Computed values

A vacancy of Sr in tetragonal SrTiO3 (space group I4/mcm) (charge -1, spin 1/2, about C1 symmetry, nucleus: Sr with 12 O at 2.55 to 3.03 Å, 3.03 Å from the atom with the most spin) was studied in DD-PBE0 on HSE06 geometries (remark: this charge is never the stable one; some of the distortion may be the host's own; the isotropic part lacks core polarization), where its isotropic hyperfine interaction constant A_iso for ⁸⁷Sr equals 3.18 MHz and its dipolar hyperfine coupling constant T of ⁸⁷Sr (A∥ = a_iso + 2T) equals 0.01 MHz.